one Pb atom on a free-standing trigonal-prismatic (1H) MoS2 monolayer missing two adjacent S atoms from its upper face
functional: HSE06+rVV10 on r2SCAN+rVV10 geometries
remark: not checked against measurements; assumes that the spin changes freely
energy barrier for penetration through the sheet from above, measured from the landing site: 6.31 eV
penetration barrier from below, relative to the landing site: 4.72 eV

Mg-Ta co-doped wurtzite GaN with 4.17% Mg and 2.08% Ta on the cation sites, cell and ions relaxed to zero stress, one Ga45Mg2TaN48 SQS cell, single ferroelectric domain
functional: LDA
remark: the same calculation in r2SCAN+rVV10 missed its lab check
d33: 3.2 pm/V
d31: -1.6 pm/V
d15: -3.5 pm/V
d33,f of a substrate-clamped film along the c axis: 2.33 pm/V

O at an interstitial site in low-density amorphous InGaZnO4, ρ = 5.53 g cm⁻³, site relaxing to an O–O peroxide dimer in the 0 charge state, with neighbors Ga at 1.91 Å and Zn at 2.02 Å on one end, Zn at 1.90 Å and In at 2.20 Å on the other
functional: r2SCAN
remark: a learned potential made the glass; not checked against measurements, and a related check on crystals missed; the RPA puts such levels lower in energy; one site in one model
(−2/0) CTL below the CBM: 1.07 eV

Cl⁻ production by DEA to gas-phase NiFCl with NiF as the neutral fragment
functional: B2GP-PLYP-D3(BJ)//ωB97X-D3(BJ)
remark: not checked against measurements
thermochemical threshold at 0 K: 0.21 eV

ordered Hf0.5Zr0.5O2 (Pc), Vac_O center, 2Hf+1Zr-coordinated O site (mean 2.11 Å), net spin polarization 0 μB in the +2 charge state and 1 μB in the +1 charge state
functional: DD-r2SCAN
(+1/+2) CTL above the VBM: 4.10 eV
(+1/+2) CTL below the CBM: 2.23 eV

Zn2Sc (P63/mmc), DFT-r2SCAN optimised crystal structure
functional: HSE06 + Boltzmann transport with a constant mean free path
remark: the same calculation in r2SCAN missed its lab check
ordinary low-field Hall coefficient RH for B ∥ a at 295 K (negative for electrons): -1.12 ×10⁻¹⁰ m³/C
low-field ordinary Hall coefficient RH at 295 K for B ∥ c: -2.44 ×10⁻¹⁰ m³/C
orientation-averaged normal Hall coefficient at 295 K (low field, negative for n-type conduction): -1.56 ×10⁻¹⁰ m³/C

Ir(111), with a quarter layer of O in fcc hollows (2×2), C atom (in C4H10AlO; bonded to 3 H and C; C-C 1.51 Å) of reacted AlMe2(OiPr) (split into C4H10AlO (on Ir and O) and CH3 (on O)), coverage 0.98 per nm²
functional: r2SCAN on r2SCAN+rVV10 geometries
remark: other products may be lower
C Bader charge (ground state): -0.01 e
Bader charge of C with the core hole (hole charge included): -1.10 e
screening electrons gained by the adsorbate with the core hole (Bader count, which overstates charge transfer): 0.38

adsorbed CH3CHCHC on Al-terminated θ-CuAl2(001)
functional: optB88-vdW//rev-vdW-DF2
remark: the same calculation in rev-vdW-DF2 missed its lab check
ΔE_form (ref. CH4(g) and H2(g)): 3.47 eV

H atom transfer from adsorbed CH3CCH to the Al-terminated Al3Ti(110) surface, leaving CH3CC*
functional: RPBE//rev-vdW-DF2
remark: not checked against measurements
ΔE of reaction with adsorbates at infinite separation: 0.64 eV

c-Si, Mn_Si center, charge -2, spin 5/2, about Td symmetry, nucleus: Si with 4 Si at 2.33 to 2.36 Å, 3.87 Å from the atom with the most spin, mean of 12 alike
functional: r2SCAN on HSE06 geometries
atomic spin population (Voronoi partitioning): 0.019 electrons

gas-phase reaction of RhCl(CO)2 with SiH2Cl2 giving the oxidative-addition product Rh(SiH2Cl)Cl2(CO)2
functional: PBE0-D3(BJ)//ωB97X-D3(BJ)
remark: the same calculation in ωB97M-V missed its lab check on transition metals' reaction enthalpies
ΔrH(298 K): -39.2 kJ mol⁻¹

polar orthorhombic (Pca21) HfO2 with Nb on 6.25% of the cation sites and N on 3.12% of the anion sites, stress-free, one quasi-random Hf30Nb2O62N2 cell
functional: r2SCAN
remark: not checked against measurements
lattice constant a: 5.249 Å
lattice constant b: 5.021 Å
c lattice parameter: 5.058 Å

gas-phase reaction W(CF3)Cl5 → WCl5 + CF3
functional: r2SCAN-D4//PBE0-D3(BJ)
remark: spin-orbit coupling is treated only roughly
bond dissociation enthalpy, ΔH_298: 95.6 kJ mol⁻¹

additional Cl atom in a-Ti35Si22N43, mean over sampled cells, zero-point vibrations neglected
functional: PBEsol on rescaled r2SCAN geometries
remark: not checked against measurements; a most stable site has a host atom moved to another place, and a lower one may have been missed; the glass itself settled at a site, which makes this unsure; a learned potential made the glass
dissolution energy per atom from gaseous Cl2 at the most stable site: -1.52 eV

gas-phase dissociative electron attachment e⁻ + 2-C4F6 → CF3CC⁻ + CF3, parent molecule: hexafluoro-2-butyne
functional: ωB97M-V//ωB97X-D3(BJ)
remark: not checked against measurements
thermochemical threshold at 0 K: 1.32 eV

the transition state for diffusion of H into the Pt(111) surface, the most weakly bound atom of an adsorbed layer of 14.8 H atoms/nm² (7 per cell), with the others left on the surface, between its most stable site on the surface and that up to 2.15 Å deep
functional: rev-vdW-DF2
frequency ν of the softer of the two H vibrations perpendicular to the diffusion path, host held fixed: 1229 cm-1
larger of the two hydrogen normal-mode frequencies transverse to the reaction path with the host immobilized: 1340 cm-1

the aqueous reaction H2O + Si(OH)3(CH2Cl) → CH3Cl + Si(OH)4, undissociated molecules at 1 mol/L in pure water, no explicit solvent
functional: PBE0-D3(BJ)/SMD//B3LYP-D4
remark: checked against only a few measurements
Gibbs free energy change for the reaction at 25 °C: -107.1 kJ mol⁻¹

the aqueous conversion of [Y(H3SiO4)(H2O)7]²⁺ (dodecahedral, singlet, ligand bound by 1 O, protonated at O ×3) to [Y(H3SiO4)(H2O)8]²⁺ (tricapped trigonal prismatic, singlet, ligand bound by 1 O, protonated at O ×3), balanced by liquid water; ligand, in any protonation state: silicate
functional: LC-ωPBE-D3(BJ)/SMD//B3LYP-D4 with no outer waters
remark: not checked against measurements
ΔG°(25 °C): 33.9 kJ mol⁻¹

clean (100)-oriented TiN surface, reaction [C4H9S]* + MoF6 → F* + [C4H9S]MoF5* at a full inhibitor layer of butanethiol (bound by BuSH → C4H9S* + ½ H2; 5.6 per nm²), 1.78 nm² surface unit cell
functional: r2SCAN+rVV10
remark: not checked against measurements; from a constrained structure, not a true saddle; the reference layer relaxed to a lower form; the top may be a constrained point on the way into the layer
apparent barrier (transition state vs. separated reactants): 0.68 eV

clean molybdenum (110) surface, MoO2Cl2 adsorbed on a full inhibitor layer of trichloro(propyl)silane (bound by Si(nPr)Cl3 → SiC3H7* + 3 Cl*; 2.0 per nm²), 1.54 nm² surface unit cell
functional: transition-state theory on rev-vdW-DF2//r2SCAN+rVV10
remark: not checked against measurements; it binds more strongly between the inhibitors; rates may be too high at low temperature; with estimated vibrations
250 °C rate constant for desorption as the intact molecule, as log10(k/s⁻¹): 12.8

2H-MoS2 (P63/mmc), vacancy of Mo, net spin 0 μB at charge 0 and 1 μB at charge -1
functional: HISS
remark: the spin is unsure; may be a broken-symmetry spin state; such barriers missed their lab check, and real ones can be far lower
classical barrier to hole trapping by the defect in charge state -1, from configuration-coordinate curves: 0.04 eV
Marcus hole-capture barrier, q = -1: 0.05 eV

the aqueous cleavage of the Ti-N bond of Ti(OOH)(OH)2-NHTi(OH)3 (a cluster model of titanium nitride in peroxide) by HF2⁻, 3 further explicit waters, etchant at 1 mol/L, a path on which the metal first binds the new group
functional: LC-ωPBE-D3(BJ)/SMD//B3LYP-D4
remark: this method missed its lab check; the metal has fewer neighbors than in many solids, so may react far more easily than its film; the metal may hold too few waters; ωB97M-V's barriers on metals are below measured ones; forms with a further bridge, which can be much lower, were left out
largest free energy barrier at 25 °C measured from the reactants or any preceding minimum: 30.2 kJ mol⁻¹
common logarithm of the transition-state theory (TST) rate per bond per second in 1 molar etchant at 25 °C: 7.5

F-terminated Si0.5Ge0.5(100)-(2×1) with one F per dimer atom, etch step (*GeF)(*Si)2SiF + HF(g) → (*GeF)(*Si)SiF2 + *SiH (HF breaking the Si-Si back bond), scission of the 2.36 Å bond at the Si center initially coordinated by one F (1.60 Å), two Si (2.35, 2.36 Å) and one Ge (2.47 Å), 1.22 nm² cell
functional: rev-vdW-DF2//r2SCAN+rVV10
remark: r2SCAN+rVV10 missed its lab check on barriers; one random arrangement of the alloy
activation barrier relative to the adsorbed reactants: 1.58 eV
E(TS) − E(separated reactants): 1.07 eV
reverse barrier: 1.86 eV

amorphous In2O3, O atom (bonded to 3 In; 2.86 Å from the defect) at interstitial H (charge -1; as H on metal; nearest metals In at 1.9 Å, In at 1.9 Å, In at 2.6 Å, In at 2.6 Å and In at 3.8 Å)
functional: LAK on r2SCAN geometries
remark: such values missed their lab check; a learned potential made the glass; usually not the lowest form at this charge
electric quadrupole coupling constant C_Q of the O-17 nucleus: 4.70 MHz